At the PET-OMat-S (machine-learned potential) level, AgZn5 (space group Cmmm) (+2.4% biaxial strain in the (001) plane) shows an elastic strain energy of 1.486 meV atom⁻¹ and a mean biaxial stress (tension positive) of 0.676 GPa.
According to PET-MAD-S 1.6+D3(BJ) (machine-learned potential), SnPt2S4Se2 (space group P3m1) (+1.5% biaxial strain in the (0001) plane, other dimensions held) has an elastic strain energy of 5.735 meV atom⁻¹ and a mean biaxial stress (tension positive) of 2.915 GPa.
At the MACE-MPA-0 (machine-learned potential) level, GdOH (space group R-3m) (+3% biaxial strain in (0001), no Poisson relaxation) shows an elastic strain energy of 18.84 meV atom⁻¹ and a mean biaxial stress (tension positive) of 7.143 GPa.
According to PET-OMat-S (machine-learned potential), B2 MnNi (space group Pm-3m) (under uniaxial strain of -1% in the [001] direction) has an elastic strain energy of 0.179 meV atom⁻¹ and a σ (uniaxial, tension positive) of -0.510 GPa.
According to PET-OMat-S (machine-learned potential), ScPt5Sb (space group P4/mmm) (+3.6% uniaxial strain along [100]) has an elastic strain energy of 9.886 meV atom⁻¹ and a σ (uniaxial, tension positive) of 5.031 GPa.
At the SevenNet-0 (machine-learned potential) level, Pb3Cd2Se5 (lead cadmium selenide) (space group R-3m) (under uniaxial strain of -1% in the [11-20] direction) shows an elastic strain energy of 0.370 meV atom⁻¹ and a σ (uniaxial, tension positive) of -0.439 GPa.
According to Stillinger-Weber (force field), ZnSe (zinc selenide) (space group P63mc) (under uniaxial strain of -2.4% in the [11-20] direction) has an elastic strain energy of 2.941 meV atom⁻¹ and a σ (uniaxial, tension positive) of -1.756 GPa.
At the SevenNet-0+D3(BJ) (machine-learned potential) level, Ce2HfO6 (cerium hafnium oxide) (space group P-3m1) (under uniaxial strain of -1% in the [0001] direction) shows an elastic strain energy of 0.666 meV atom⁻¹ and a σ (uniaxial, tension positive) of -1.722 GPa.